## the reaction Ir(C2H4)(Cp)* → Ir(C2H4)* + (Cp)* on Ir(111)
harmonic transition-state theory on rev-vdW-DF2 results
remark: this method missed its lab check on barriers; an adsorbate's ring lies on the surface, and has nearly left its metal
log10 of the forward rate constant in s⁻¹ (200 °C): 9.5
log10 of the forward rate constant in s⁻¹ (300 °C): 10.2
log10 of the forward rate constant in s⁻¹ (400 °C): 10.6

## reaction Hf(CH3O)(MeCp)2(NH3)* → Hf(CH3OH)(MeCp)2(NH2)* on Hf/N-terminated HfN(100)
harmonic transition-state theory on optB88-vdW//rev-vdW-DF2 results
remark: the same calculation in rev-vdW-DF2 missed its lab check on barriers; the path's real top is probably higher; only an estimate, as no saddle converged
log10 of the forward rate constant in s⁻¹ (200 °C): 1.1
log10 of the forward rate constant in s⁻¹ (300 °C): 2.9
log10 of the forward rate constant in s⁻¹ (400 °C): 4.2
log10 of the backward rate constant in s⁻¹ (300 °C): 7.6

## the reaction Mo(CH2CHCH2)Cp(CO)2* + O* → Mo(CH2CHCH2)Cp(CO)* + CO2* on Mo(111)
harmonic transition-state theory on r2SCAN+rVV10//rev-vdW-DF2 results
remark: the same calculation in rev-vdW-DF2 missed its lab check on barriers; the barrier may be far too high, as the path may not begin at the reactant's lowest pose; only an estimate, as no saddle converged
log10 of the forward rate constant in s⁻¹ (200 °C, per site at unit coverages): -7.6
log10 of the forward rate constant in s⁻¹ (300 °C, per site at unit coverages): -3.7
log10 of the forward rate constant in s⁻¹ (400 °C, per site at unit coverages): -1.0

## reaction Ru(dmbd)(CO)3* → Ru(dmbd)(CO)2* + CO* on Ru(10-15), dmbd: 2,3-dimethylbutadiene
harmonic transition-state theory on rev-vdW-DF2 results
remark: this method missed its lab check on barriers; an earlier saddle may be higher; it probably has a faster way to split
log10 of the forward rate constant in s⁻¹ (200 °C): 12.4
log10 of the forward rate constant in s⁻¹ (300 °C): 12.3
log10 of the forward rate constant in s⁻¹ (400 °C): 12.3

## surface step Al(C2H5)I* → AlI* + C2H5* on aluminum/copper-terminated η2-CuAl(001), cell axes b < c < a
harmonic transition-state theory on rev-vdW-DF2 results
remark: this method missed its lab check on barriers
log10 of the forward rate constant in s⁻¹ (200 °C): 5.2
log10 of the forward rate constant in s⁻¹ (300 °C): 6.4
log10 of the forward rate constant in s⁻¹ (400 °C): 7.2
log10 of the backward rate constant in s⁻¹ (300 °C, per site at unit coverages): 5.4

## reaction Ru(C6H6)(chd)* → Ru(cyclo[CCHCHCHCHCH])(chd)* + H* on Al-terminated RuAl(100) precovered with 6.2 CH3 per nm², 1.61 nm² cell, chd: 1,3-cyclohexadiene
harmonic transition-state theory on rev-vdW-DF2 results
remark: this method missed its lab check on clean surfaces' barriers; the barrier may be too high, as the path starts above the reactants' lowest state; may be too fast, as any rise to the separated fragments isn't counted
log10 of the forward rate constant in s⁻¹ (200 °C): -9.4
log10 of the forward rate constant in s⁻¹ (300 °C): -5.6
log10 of the forward rate constant in s⁻¹ (400 °C): -2.9
log10 of the reaction probability per collision from the gas (300 °C, if the layer doesn't block it): -16.9

## the reaction Mo((CH3)3CN)2(N(CH3)2)2* → Mo(CH3C(CH2)(CH3)N)((CH3)3CN)(N(CH3)2)2* + H* on Si-terminated tetragonal MoSi2(112) precovered with 4.8 H per nm², 1.65 nm² cell
harmonic transition-state theory on r2SCAN+rVV10//rev-vdW-DF2 results
remark: the same calculation in rev-vdW-DF2 missed its lab check on clean surfaces' barriers; may be too fast, as any rise to the separated fragments isn't counted
log10 of the forward rate constant in s⁻¹ (200 °C): -5.6
log10 of the forward rate constant in s⁻¹ (300 °C): -2.3
log10 of the forward rate constant in s⁻¹ (400 °C): 0.0
log10 of the reaction probability per collision from the gas (300 °C, if the layer doesn't block it): 0.0

## reaction Rh(EtCp)(cod)* → Rh(cod)* + (EtCp)* on Rh(111) precovered with 5.7 CO per nm², 1.57 nm² cell, cod: 1,5-cyclooctadiene
harmonic transition-state theory on rev-vdW-DF2 results
remark: this method missed its lab check on clean surfaces' barriers; the saddle is mainly another motion than the bond's breaking; may be too fast, as any rise to the separated fragments isn't counted
log10 of the forward rate constant in s⁻¹ (200 °C): 9.2
log10 of the forward rate constant in s⁻¹ (300 °C): 9.8
log10 of the forward rate constant in s⁻¹ (400 °C): 10.2

## surface reaction cyclo[CH2CH2CHCHCH](ads) → CpH(ads) + H(ads) on NiAl(100) with Al termination
harmonic transition-state theory on RPBE//rev-vdW-DF2 results
remark: the barrier may be too low, as DFT didn't follow the whole path
log10 of the forward rate constant in s⁻¹ (200 °C): 4.8
log10 of the forward rate constant in s⁻¹ (300 °C): 6.4
log10 of the forward rate constant in s⁻¹ (400 °C): 7.4
log10 of the backward rate constant in s⁻¹ (300 °C, per site at unit coverages): 2.5

## AlFI3* → AlFI2* + I* step on Al-terminated D0₂₃-ZrAl3(110)
harmonic transition-state theory on r2SCAN+rVV10//rev-vdW-DF2 results
remark: the same calculation in rev-vdW-DF2 missed its lab check on barriers
log10 of the forward rate constant in s⁻¹ (200 °C): 8.1
log10 of the forward rate constant in s⁻¹ (300 °C): 8.9
log10 of the forward rate constant in s⁻¹ (400 °C): 9.4
log10 of the backward rate constant in s⁻¹ (300 °C, per site at unit coverages): -2.4

## H* transfer to an acac ligand of Pt(acac)2* giving Pt(acac)* + Hacac* on Pt(111), Hacac: acetylacetone (enol), acac: acetylacetonate
harmonic transition-state theory on rev-vdW-DF2 results
remark: this method missed its lab check on barriers; the saddle is only one stage's, and another may be higher; DFT didn't follow the whole path
log10 of the forward rate constant in s⁻¹ (200 °C, per site at unit coverages): -1.5
log10 of the forward rate constant in s⁻¹ (300 °C, per site at unit coverages): 0.9
log10 of the forward rate constant in s⁻¹ (400 °C, per site at unit coverages): 2.6
log10 of the backward rate constant in s⁻¹ (300 °C, per site at unit coverages): 2.1

## Si2Cl6* dissociation to 2 SiCl3* on the Si termination of CoSi2(111), precovered with 5.4 Co per nm², A = 1.12 nm²
harmonic transition-state theory on rev-vdW-DF2 results
remark: this method missed its lab check on clean surfaces' barriers; the path may rise further; only an estimate, as no saddle converged; may be too fast, as any rise to the separated fragments isn't counted
log10 of the forward rate constant in s⁻¹ (200 °C): 11.4
log10 of the forward rate constant in s⁻¹ (300 °C): 11.6
log10 of the forward rate constant in s⁻¹ (400 °C): 11.7
log10 of the reaction probability per collision from the gas (300 °C): 0.0

## TiSi2(131) surface step CHOH(ad) → HCO(ad) + H(ad) (Strukturbericht C54, Si/Ti-terminated, cell edges a < b < c)
harmonic transition-state theory on RPBE//rev-vdW-DF2 results
log10 of the forward rate constant in s⁻¹ (200 °C): 8.2
log10 of the forward rate constant in s⁻¹ (300 °C): 9.0
log10 of the forward rate constant in s⁻¹ (400 °C): 9.6
log10 of the backward rate constant in s⁻¹ (300 °C, per site at unit coverages): 1.7

## the reaction Cu(P(CH3)3)(Cp)* → Cu(cyclo[CCHCHCHCH])(P(CH3)3)* + H* on Al/Cu-terminated θ-CuAl2(101)
harmonic transition-state theory on r2SCAN+rVV10//rev-vdW-DF2 results
remark: the same calculation in rev-vdW-DF2 missed its lab check on barriers; a bond is so stretched that an adsorbate may be little more than its pieces
log10 of the forward rate constant in s⁻¹ (200 °C): 2.8
log10 of the forward rate constant in s⁻¹ (300 °C): 4.6
log10 of the forward rate constant in s⁻¹ (400 °C): 5.9

## SiH4* + Br* → SiH3* + HBr* on NbSi2(10-12) (Si termination, precovered with 6.5 Br per nm²), A = 1.53 nm²
harmonic transition-state theory on RPBE//rev-vdW-DF2 results
remark: the surface itself rearranges; the barrier may be too high, as the path starts above the reactants' lowest state; the layer rearranges into a higher form than its reference, and a lower one may exist
log10 of the forward rate constant in s⁻¹ (200 °C, per site at unit coverages): -15.4
log10 of the forward rate constant in s⁻¹ (300 °C, per site at unit coverages): -10.7
log10 of the forward rate constant in s⁻¹ (400 °C, per site at unit coverages): -7.4
log10 of the backward rate constant in s⁻¹ (300 °C, per site at unit coverages): -5.6

## cleavage of iodine from surface-bound SiBrI2, with SiBrI and I both staying adsorbed, on Mo5Si3(110) terminated by silicon
harmonic transition-state theory on optB88-vdW//rev-vdW-DF2 results
remark: the same calculation in rev-vdW-DF2 missed its lab check on barriers; the saddle is mainly another motion than the bond's breaking; further bonds break past the saddle
log10 of the forward rate constant in s⁻¹ (200 °C): 11.5
log10 of the forward rate constant in s⁻¹ (300 °C): 11.7
log10 of the forward rate constant in s⁻¹ (400 °C): 11.9
log10 of the backward rate constant in s⁻¹ (300 °C, per site at unit coverages): 2.9

## reaction Sc(N(CH3)2)3* → Sc(CH3NCH2)(N(CH3)2)2* + H* on Al/Sc-terminated Al3Sc(111) precovered with 15.3 Al per nm², A = 2.03 nm²
harmonic transition-state theory on RPBE//rev-vdW-DF2 results
remark: the surface itself rearranges; an adsorbed state may be short-lived; the barrier may be far too high, as the path may not begin at the reactant's lowest pose; only an estimate, as no saddle converged; may be too fast, as any rise to the separated fragments isn't counted
log10 of the forward rate constant in s⁻¹ (200 °C): -1.1
log10 of the forward rate constant in s⁻¹ (300 °C): 1.3
log10 of the forward rate constant in s⁻¹ (400 °C): 3.0

## the reaction SiH3CH3* → SiH2CH3* + H* on Si-terminated Mo3Si(110) precovered with 5.9 I per nm², 1.35 nm² cell
harmonic transition-state theory on rev-vdW-DF2 results
remark: this method missed its lab check on clean surfaces' barriers; the layer rearranges into a higher form than its reference, and a lower one may exist; getting through the layer probably has a higher barrier
log10 of the forward rate constant in s⁻¹ (200 °C): 6.7
log10 of the forward rate constant in s⁻¹ (300 °C): 7.3
log10 of the forward rate constant in s⁻¹ (400 °C): 7.7
log10 of the backward rate constant in s⁻¹ (300 °C, per site at unit coverages): 11.2
log10 of the reaction probability per collision from the gas (300 °C, if the layer doesn't block it): -5.8

## Ni(CH2CHCH2)2* → Ni(CH2CHCH2)(CH2CCH2)* + H* on NiSi2(111), Si-terminated, 2.6 N(CH3)2 nm⁻² precoverage, A = 1.15 nm²
harmonic transition-state theory on optB88-vdW//rev-vdW-DF2 results
remark: the same calculation in rev-vdW-DF2 missed its lab check on clean surfaces' barriers; the barrier may be too low, as DFT didn't follow the whole path; may be too fast, as any rise to the separated fragments isn't counted
log10 of the forward rate constant in s⁻¹ (200 °C): -1.2
log10 of the forward rate constant in s⁻¹ (300 °C): 1.5
log10 of the forward rate constant in s⁻¹ (400 °C): 3.4
log10 of the reaction probability per collision from the gas (300 °C, if the layer doesn't block it): 0.0

## reaction CuCl* + Si(CH3)3* → Cu* + SiCl(CH3)3* on Cu(111)
harmonic transition-state theory on rev-vdW-DF2 results
remark: this method missed its lab check on barriers; the path's real top is probably higher; only an estimate, as no saddle converged
log10 of the forward rate constant in s⁻¹ (200 °C, per site at unit coverages): -5.1
log10 of the forward rate constant in s⁻¹ (300 °C, per site at unit coverages): -2.1
log10 of the forward rate constant in s⁻¹ (400 °C, per site at unit coverages): 0.0
log10 of the backward rate constant in s⁻¹ (300 °C, per site at unit coverages): -0.8